{"formula": "isolated ZnO(0001) slab of 6 cation planes built from the P6_3mc wurtzite phase", "case": "2×2 cell, with 3 × (F⁻ added on the positive face and H⁺ added on the negative face) per 36 Å² cell", "xc": "r2SCAN+rVV10", "remark": "not checked against measurements; includes the effect of the field from its faces' net charge", "excess normal force per unit width per face along the 6.46 Å cell edge (positive in tension) [N/m]": 2.88, "excess in-plane normal force per unit width per face perpendicular to the 6.46 Å cell edge (positive in tension) [N/m]": 2.89, "excess shear stress per face along the 6.46 Å cell edge (absolute value) [N/m]": 0.00}